First-principles data

[r2SCAN+rVV10] MgCdGe2P4 (space group I-4), (100) surface: surface energy per unit area = 1.0 J/m2
[r2SCAN+rVV10] ZnCd3Se4 (space group I-42m) (remark: no self-trapped carrier was found): self-trapping energy for holes = 0.00 eV
[r2SCAN meta-GGA] ZnRuNb6 (space group P4/mmm), (113) slab: work function φ = 4.2 eV
[DFT (PBEsol)] Hf5Si3N (space group P63/mcm), (0001) surface: surface energy per unit area = 2.3 J/m2
[r2SCAN+rVV10] Mn2B3 (space group Cmcm) (remark: the magnetic order is undecided): magnetic moment = 0.9 μB/atom
[r2SCAN+U] β-Nb2CuO6: modulus of rigidity = 68 GPa, Young's modulus E = 175 GPa
[r2SCAN+rVV10] Mg3HgS4 (space group P-43m), (331) surface (remark: may be polar): surface energy per unit area = 0.8 J/m2
[r2SCAN meta-GGA] Pd12GaBi3 (space group P4/mmm): average volume per atom = 17 Å³/atom
[r2SCAN+rVV10] CdAl4As4S (space group Cm): modulus of rigidity = 38 GPa, Young's modulus E = 97 GPa
[HSEsol] Al15InCu16Se24S8 (space group P1): formation energy = -0.8 eV/atom
[r2SCAN+rVV10] CaOs2P2 (space group I4/mmm): average volume per atom = 16 Å³/atom
[r2SCANh] Bi3YSi6O18 (space group P3): formation energy = -2.7 eV/atom
[r2SCAN meta-GGA] kingstonite (Rh3S4) (space group C2/m), (100) slab: work function φ = 5.8 eV
[r2SCAN meta-GGA] Pt8Lu (space group I4/mmm), (100) slab: surface energy per unit area = 1.9 J/m2
[r2SCAN+rVV10] InLa2Te (space group R-3m), neutral point defect V_In: ΔM_tot per vacancy = 0.00 Bohr magnetons
[r2SCAN meta-GGA] MoTi4N4 (space group I4/m), (310) slab: work function φ = 3.0 eV
[r2SCAN+rVV10] SrAg2GeSe4 (space group I222): modulus of rigidity = 16 GPa, Young's modulus E = 43 GPa
[r2SCAN meta-GGA] VCrAlC (space group P-3m1): average volume per atom = 12 Å³/atom
[r2SCAN meta-GGA] LiAcBi (space group P-6m2), (10-11) surface (remark: on the Li side of (10−11), next to Ac and Li): activation barrier Ea for CH4(ads) dissociation calculated with the r2SCAN functional = 0.97 eV, kinetic barrier to dissociative adsorption of CH4 gas with the r2SCAN meta-GGA = 0.483 eV, r2SCAN final-state (FS) energy of CH4 split into neighbouring adsorbates = -1.73 eV, r2SCAN transition-state energy for CH4 dissociation = 0.48 eV
[G0W0@r2SCAN] Ga4GeSb2Se (space group I-42m), start: r²SCAN: min. Eg^dir (G0W0, r2SCAN start) = 0.83 eV, energy of the minimum direct gap above Eg in r²SCAN-based G₀W₀ = 0.00 eV
[r2SCAN meta-GGA] CuPS3 (space group P4_2/mnm), (101) slab (remark: on (101), next to P and S): kinetic barrier to dissociative adsorption of H2 gas with the r2SCAN meta-GGA = 1.482 eV, r2SCAN final-state (FS) energy of H2 split into neighbouring adsorbates = -0.04 eV, r2SCAN transition-state energy for H2 dissociation = 1.48 eV
[r2SCAN meta-GGA] K2NaFeO3 (space group Cmce): maximum local magnetic moment = 3.54 Bohr magnetons, saturation magnetization = 0.00 T, energy of the lowest non-ferromagnetic order relative to the ferromagnetic state = -102 meV per magnetic atom
[r2SCAN meta-GGA] HfY2N3 (space group Immm), point defect S_i (remark: with one N atom pushed out of its site): V(host + one S atom) − V(host) = 26.6 Å³
[r2SCAN+rVV10] ZnLuKTe3 (space group Cmcm): minimum site-exchange energy of two unlike atoms = 1.83 eV
[r2SCAN meta-GGA] CeNi4Al (space group Cmmm): average volume per atom = 14 Å³/atom
[r2SCAN meta-GGA] TiZrO4 (space group P2_12_12): high-frequency dielectric constant ε∞ (r2SCAN) = 5.65
[r2SCAN meta-GGA] KCdAs (space group P4/nmm): modulus of rigidity = 17 GPa, Young's modulus E = 44 GPa
[the study of a defect in DD-RSH-CAM (with r2SCAN's lattice and size correction)] TeSO4 (space group Cc), point defect Bi_Te: EA − E_VBM of the defect (DD-RSH-CAM) = 1.48 eV, DD-RSH-CAM depth of the defect's deepest level from the nearer band edge = 1.48 eV
[RPA on RPBE's orbitals, for r2SCAN's lowest face] ErCo2Si2 (space group I4/mmm): surface energy γ (RPA) = 2.03 J/m2
[r2SCAN meta-GGA] Sn3In4O12 (space group P-1): ρ_calc = 7.23 g cm⁻³, energy relative to competing phases = 39 meV/atom, E_coh = 4.63 eV/atom [measured: Sn3In4O12 (rhombohedral, R-3): density = 7.303 g/cm³ (calculated X-ray density, X-ray diffraction)]
[r2SCAN+rVV10] URb2Si4O12 (space group P-1): modulus of rigidity = 23 GPa, Young's modulus E = 57 GPa
[HSE06 hybrid DFT] MoZnB4C16N16 (space group P-3m1): calculated band gap = 0.8 eV